Computed values

GGA-PBE gives CuPt-ordered GaInP2 in No. 160 (-3.6% biaxial strain parallel to (10-10), zero out-of-plane strain) a calculated smallest direct gap of 0.716 eV. Experiment gives unstrained GaInP2 (R3m) a band gap of 1.8 eV (spontaneously ordered sample, approximate value).
vdW-DF predicts that barium nickel tetrafluoride in No. 36 ([100] axis strained uniaxially by +1.5%) has a largest spin moment on one atom of 1.705 μB. When unstrained BaNiF4 (Cmc21) is measured, the ordered moment is 2 μB (for Ni, approximate; moments along b axis).